DFT results

PH3* on Ni/Si-terminated NiSi(111) by rev-vdW-DF2 -> shortest bond from adsorbate P to surface Ni 2.19 Å, longest P-H bond length within the adsorbate 1.43 Å
PH2 adsorbed on Ni-terminated δ-Ni2Si(100) (axes b < a < c) by rev-vdW-DF2 -> shortest bond from adsorbate P to surface Ni 2.22 Å, shortest bond from adsorbate P to surface Si 2.84 Å, longest P-H bond length within the adsorbate 1.43 Å
PF2* on Al/Ni-terminated NiAl(110) by rev-vdW-DF2 -> shortest bond from adsorbate P to surface Ni 2.15 Å, shortest bond from adsorbate P to surface Al 2.74 Å, F-P bond length within the adsorbate 1.62 Å